Computed values

hexagonal Mg₃RuPd₂Sn₃ [P6̄2m]; HSE06 (remark: doubtful); density of states within about 0.2 eV of the Fermi energy 0.382 states/eV per atom
rhombohedral CoPdGe₂Si₂ [R3̄m], at the lattice parameters of RuPdGe₂Si₂; r²SCAN; avg. NN distance rNN 2.453 angstrom; average distance from the Co site to its 8 nearest neighbors 2.465 angstrom
Ta4As5 [I4/m]; r²SCAN; average volume per atom 18.7 Å3/atom
cubic RuNiPtAl [F4̄3m]; PET-OMat-S (machine-learned potential); average volume per atom 13.8 Å3/atom